Computed values

crystal	system	method	remark	result
bare Ta(110) slab	C atom (in C5MoO5; bonded to O and Mo; one of 2 alike) of the adsorbed product of the step Mo(CO)6 → Mo(CO)5* + CO*, θ = 0.81 nm⁻²	r2SCAN ΔSCF on r2SCAN+rVV10 geometries	its lab check passed, but had no case like this; the product may have lower forms	binding energy of the C 1s photoemission line (zero at the Fermi level, calibrated using one measured line) 285.78 eV
hydroxylated α-Al2O3(0001), with 15.3 bridging OH per nm²	C atom (in C5H5Co; bonded to H, 2 C and Co; one of 5 alike) of the adsorbed product of the step O-H* + CoCp2 → O-Co(C5H5)* + CpH, coverage 0.73 per nm²	r2SCAN ΔSCF on r2SCAN+rVV10 geometries	its lab check passed, but had no case like this; the program warned about the relaxation's electronic state; the product may have lower forms	C 1s core-level binding energy (CLBE, from the surface's pre-adsorption vacuum level, aligned to one measured peak) 288.38 eV
HfO2(-111) (monoclinic, hydroxylated, 2.3 terminal OH nm⁻² + 2.3 bridging OH nm⁻²)	C atom (in CH3Cl2Si; bonded to 3 H and Si) of reacted SiMeCl3 (split into CH3Cl2Si (on Hf and O) and Cl (on Hf)), θ = 0.76 nm⁻²	PBEsol ΔSCF on r2SCAN+rVV10 geometries	its lab check passed, but had no case like this; other products may be lower	C 1s core-level binding energy (CLBE, from the surface's pre-adsorption vacuum level, aligned to one measured peak) 289.57 eV
bare Cu(111) slab	C atom (in C2H5N; bonded to 2 H and N) of the adsorbed product of the step NMe2* → MeN=CH2* + H* (earlier: NMe2 is adsorbed alone), θ = 1.14 nm⁻²	RPBE ΔSCF on r2SCAN+rVV10 geometries	its lab check passed, but had no case like this; the product may have lower forms	binding energy of the C 1s photoemission line (zero at the Fermi level, calibrated using one measured line) 284.89 eV